First-principles data

According to DFT (r2SCAN), Hg1 S1 Sn1 Te1 (I4̄m2, #119) has a formation energy of -0.17 eV per atom. At the DFT (r2SCAN) level, Co2 Hf1 Sn1 (Pm3̄m, #221) (remark: doubtful: it includes the strain energy of another functional's geometry) shows a formation energy of -0.26 eV per atom. At the r²SCAN+D3(BJ) level, Hf2 S5 Se3 Ti2 (Pm, #6) shows a formation energy of -1.61 eV per atom. According to DFT (LDA), N3 P5 Pb4 (R3, #146) (remark: doubtful: it includes the strain energy of another functional's geometry) has a formation energy of 0.12 eV per atom. According to vdW-DF, Cu1 Li2 Ni1 O4 (P2/m, #10) (remark: doubtful: it includes the strain energy of another functional's geometry) has a formation energy of -1.23 eV per atom. At the DFT-PBEsol level, CuHg2GaSe3S (Cc) shows a formation energy of -0.35 eV per atom. At the MS1 level, rock-salt vanadium carbide (Fm3̄m, #225) shows a formation energy of -0.44 eV per atom. In experiments on it, the formation enthalpy is -0.5317 eV/atom (NaCl type). At the r²SCAN+D3(BJ) level, As4 Te3 (R3̄m, #166) shows a formation energy of 0.05 eV per atom. At the OFR2 level, Ni3 Ru1 (Pm3̄m, #221) shows a formation energy of 0.16 eV per atom. At the MACE-MPA-0 (machine-learned potential) level, Ba2 O6 Sn1 Ta1 (P4/mmm, #123) shows a formation energy of -2.70 eV per atom. At the optB88-vdW level, Nb1 Si1 (Cmmm, #65) shows a formation energy of -0.24 eV per atom. At the MS1 level, Cr4 Ga3 Nb1 (I4/mmm, #139) (remark: doubtful: it includes the strain energy of another functional's geometry) shows a formation energy of -0.05 eV per atom. According to RPA@r²SCAN, H4 Pt1 Sr2 (I4/mmm, #139) has a formation energy of -0.65 eV per atom. At the DFT (r2SCAN) level, Co3 Nb1 Si2 (P4/mmm, #123) (remark: doubtful: it includes the strain energy of another functional's geometry) shows a formation energy of -0.38 eV per atom. At the hybrid DFT (HSE06) level, TiIn3C3 (P63/mmc) (remark: doubtful: a missing or small moment may come from starting with too little spin, or none) shows a formation energy of 0.78 eV per atom. According to hybrid DFT (HSE06), MoAs (P63/mmc) has a formation energy of -0.28 eV per atom.